rhombohedral Mn₃GeTe₄ (space group R3̄m, no. 166) by r2SCAN+rVV10 → largest atom-resolved magnetic moment 4.37 μ_B, μ_0M 0.00 T, magnetic energy difference ΔE = E_other − E_FM (lowest-energy other order) -111 meV per magnetic atom
Tc2RuC (space group P-6m2) by isotropic Eliashberg theory in r2SCAN → superconducting critical temperature T_c (isotropic Migdal–Eliashberg, r2SCAN) 1.0 K